Simulation summary

C₁₀H₉N₃O₂S₂ (P-1, no. 2) by DFT-HSE06 → computed least direct gap 2.31 eV, computed band gap with spin-orbit coupling 2.30 eV